DFT results

With HSE06, we obtain for Mg on Al's site next to a vacancy of O in θ-Al2O3 (C2/m) (charge 0, spin 1/2, on the O site with 3 Al at a mean 1.83 Å and the Al site with 6 O at a mean 1.93 Å, about C1 symmetry, nucleus: O with 3 Al at 1.80 to 1.95 Å and 1 Mg at 2.10 Å, 4.24 Å from the atom with the most spin) (remark: this charge is never the stable one) a p contribution to the site's PAW-sphere spin magnetisation of 0.010 electrons.